Simulation summary

Compound & Symmetry & System & Theory & Calculated band-gap energy [eV] \\
\hline
monoclinic HfW$_{2}$TiO$_{8}$ & Pm, monoclinic & pressure: 8 GPa & DFT-r2SCAN & 0.0 \\